| Formula | Symmetry | Case | Functional | Remark | Result |
|---|---|---|---|---|---|
| SiCO<sub>4</sub> | No. 5 | at a pressure of 5 GPa | GGA-PBEsol | doubtful | mean electron mass 3.94 m_e |
| Li<sub>2</sub>Ga<sub>5</sub> | No. 127 | - | AM05 | - | volume 16.4 Å³/atom |
| RuCo | No. 166 | - | GGA-PBE | not the ground state | density of states within about 0.2 eV of the Fermi level 1.267 states/eV per atom; mean Fermi velocity 4.341 10⁵ m/s; spin polarisation near the Fermi level -19.73 %; largest spin moment on one atom 1.100 μB |
| Al<sub>3</sub>SbAs<sub>2</sub> | No. 156 | - | GGA-PBE | - | elastic constant C13 30.15 GPa; elastic constant C33 122.1 GPa; elastic constant C44 31.03 GPa |